Simulation summary

formula & space group & method & result \\
\hline
Nb3Ag & P4/nmm & PET-OMat-S (machine-learned potential) & shear modulus (Hill average) 25.74 GPa; Young's modulus (Hill average) 72.87 GPa; elastic constant C11 198.2 GPa; elastic constant C12 129.7 GPa; elastic constant C13 113.5 GPa; elastic constant C33 185.8 GPa \\
cubic barium uranium chromium oxide (Ba$_2$UCrO$_6$) & Fm-3m & r2SCAN meta-GGA & shear modulus (Hill average) 80.08 GPa; Young's modulus (Hill average) 204.4 GPa; largest spin moment on one atom 2.389 μB; Poisson's ratio (Hill average) 0.276; longitudinal speed of sound in a polycrystal 5.824 km/s; transverse speed of sound in a polycrystal 3.238 km/s \\
monoclinic chromium iridium telluride (CrIr$_2$Te$_4$) & C2/m & PET-OMat-S (machine-learned potential) & shear modulus (Hill average) 34.21 GPa; Young's modulus (Hill average) 85.66 GPa; Poisson's ratio (Hill average) 0.252; longitudinal speed of sound in a polycrystal 3.305 km/s; transverse speed of sound in a polycrystal 1.903 km/s; elastic Debye temperature 218.8 K \\
cubic W-Ni compound WNi$_7$ & Fm-3m & MEAM (force field) & shear modulus (Hill average) 113.8 GPa; Young's modulus (Hill average) 297.6 GPa; elastic constant C11 354.0 GPa; elastic constant C12 209.2 GPa; elastic constant C44 154.2 GPa; Poisson's ratio (Hill average) 0.307 \\
BaIn2O4 & R-3m & vdW-DF2 & shear modulus (Hill average) 25.85 GPa; Young's modulus (Hill average) 69.75 GPa; elastic constant C11 90.76 GPa; elastic constant C12 56.30 GPa; elastic constant C13 69.03 GPa \\
cubic yttrium lead boride (Y$_3$PbB) & Pm-3m & PET-OMat-S (machine-learned potential) & shear modulus (Hill average) 52.93 GPa; Young's modulus (Hill average) 123.8 GPa; elastic constant C11 149.7 GPa; elastic constant C12 18.59 GPa; elastic constant C44 45.87 GPa; Poisson's ratio (Hill average) 0.169 \\
SrNiCl6 & R-3 & r2SCAN meta-GGA & shear modulus (Hill average) 8.47 GPa; Young's modulus (Hill average) 23.14 GPa; elastic constant C11 42.80 GPa; elastic constant C12 19.30 GPa; elastic constant C13 21.04 GPa \\
orthorhombic yttrium scandium aluminum nitride (YSc$_2$AlN$_4$) & Pmmm & DFT (PBEsol) & shear modulus (Hill average) 139.2 GPa; Young's modulus (Hill average) 340.3 GPa; Poisson's ratio (Hill average) 0.222; longitudinal speed of sound in a polycrystal 9.017 km/s; transverse speed of sound in a polycrystal 5.388 km/s \\
tetragonal scandium gallium nitride (Sc$_3$Ga$_2$N$_5$) & I-4m2 & SevenNet-l3i5 (machine-learned potential) & shear modulus (Hill average) 56.15 GPa; Young's modulus (Hill average) 150.4 GPa; elastic constant C11 257.1 GPa; elastic constant C12 74.98 GPa; elastic constant C13 132.1 GPa; elastic constant C33 214.3 GPa \\
Sc6Ni2Ru3 & Immm & SevenNet-l3i5 (machine-learned potential) & shear modulus (Hill average) 19.59 GPa; Young's modulus (Hill average) 55.04 GPa; Poisson's ratio (Hill average) 0.405; longitudinal speed of sound in a polycrystal 4.574 km/s; transverse speed of sound in a polycrystal 1.831 km/s; elastic Debye temperature 236.3 K \\
SbGaCl6 & R-3 & SevenNet-0 (machine-learned potential) & shear modulus (Hill average) 14.79 GPa; Young's modulus (Hill average) 33.78 GPa; elastic constant C11 30.95 GPa; elastic constant C12 -0.89 GPa; elastic constant C13 11.32 GPa; elastic constant C33 45.67 GPa \\
CaCdMo2O8 & I-4 & SevenNet-l3i5 (machine-learned potential) & shear modulus (Hill average) 22.56 GPa; Young's modulus (Hill average) 61.88 GPa; elastic constant C11 124.8 GPa; elastic constant C12 59.05 GPa; elastic constant C13 60.05 GPa; elastic constant C33 113.8 GPa \\
cubic lead aluminum niobium oxide (Pb$_2$AlNbO$_6$) & Fm-3m & PET-OMat-S (machine-learned potential) & shear modulus (Hill average) 84.70 GPa; Young's modulus (Hill average) 217.4 GPa; elastic constant C11 257.7 GPa; elastic constant C12 122.4 GPa; elastic constant C44 98.41 GPa; Poisson's ratio (Hill average) 0.284 \\
trigonal cadmium zinc selenide (Cd$_2$ZnSe$_3$) & P3m1 & r2SCAN meta-GGA & shear modulus (Hill average) 18.19 GPa; Young's modulus (Hill average) 49.18 GPa; elastic constant C11 82.03 GPa; elastic constant C12 40.70 GPa; elastic constant C13 38.54 GPa \\
hexagonal thallium copper selenide (TlCuSe) & P6$_3$/mmc & DFT (PBEsol) & shear modulus (Hill average) 15.92 GPa; Young's modulus (Hill average) 43.13 GPa; elastic constant C11 92.94 GPa; elastic constant C12 68.17 GPa; elastic constant C13 31.12 GPa; elastic constant C33 48.72 GPa \\
orthorhombic Y-Pd compound YPd & Cmcm & PET-MAD-S 1.6 (machine-learned potential) & shear modulus (Hill average) 25.59 GPa; Young's modulus (Hill average) 69.01 GPa; Poisson's ratio (Hill average) 0.348; longitudinal speed of sound in a polycrystal 3.900 km/s; transverse speed of sound in a polycrystal 1.882 km/s; elastic Debye temperature 223.3 K \\
monoclinic Pd-Pt compound PdPt$_4$ & C2/m & EAM (force field) & shear modulus (Hill average) 64.04 GPa; Young's modulus (Hill average) 178.6 GPa; Poisson's ratio (Hill average) 0.395; longitudinal speed of sound in a polycrystal 4.321 km/s; transverse speed of sound in a polycrystal 1.802 km/s; elastic Debye temperature 246.4 K \\
hexagonal zirconium manganese germanide (ZrMnGe) & P-62m & PET-OMat-S (machine-learned potential) & shear modulus (Hill average) 67.99 GPa; Young's modulus (Hill average) 167.1 GPa; elastic constant C11 174.1 GPa; elastic constant C12 49.41 GPa; elastic constant C13 79.66 GPa; elastic constant C33 158.5 GPa \\
tetragonal CaRb$_2$Cl$_2$Br$_2$ & I4/mmm & r2SCAN meta-GGA & shear modulus (Hill average) 9.33 GPa; Young's modulus (Hill average) 24.12 GPa; elastic constant C11 46.81 GPa; elastic constant C12 7.18 GPa; elastic constant C13 8.21 GPa \\
rhombohedral BiRbSTe & R3m & r2SCAN meta-GGA & shear modulus (Hill average) 18.28 GPa; Young's modulus (Hill average) 46.31 GPa; elastic constant C11 60.59 GPa; elastic constant C12 19.23 GPa; elastic constant C13 21.30 GPa \\
trigonal Co-Ni-Cu compound CoNi$_2$Cu$_2$ & P-3m1 & MACE-MPA-0 (machine-learned potential) & shear modulus (Hill average) 78.02 GPa; Young's modulus (Hill average) 204.3 GPa; elastic constant C11 305.1 GPa; elastic constant C12 139.3 GPa; elastic constant C13 100.3 GPa; elastic constant C33 318.0 GPa \\
tetragonal Ni-Ag compound Ni$_4$Ag$_3$ & I4/mmm & EAM (force field) & shear modulus (Hill average) 35.20 GPa; Young's modulus (Hill average) 95.67 GPa; elastic constant C11 157.9 GPa; elastic constant C12 69.73 GPa; elastic constant C13 107.6 GPa; elastic constant C33 137.3 GPa \\
monoclinic Ta-Co compound TaCo$_2$ & C2/m & EAM (force field) & shear modulus (Hill average) 76.79 GPa; Young's modulus (Hill average) 205.6 GPa; Poisson's ratio (Hill average) 0.338; longitudinal speed of sound in a polycrystal 4.939 km/s; transverse speed of sound in a polycrystal 2.441 km/s; elastic Debye temperature 348.5 K \\
rhombohedral HfMg$_2$AsO$_6$ & R3 & SevenNet-0 (machine-learned potential) & shear modulus (Hill average) 54.63 GPa; Young's modulus (Hill average) 136.7 GPa; elastic constant C11 195.1 GPa; elastic constant C12 71.95 GPa; elastic constant C13 39.45 GPa; elastic constant C33 147.3 GPa \\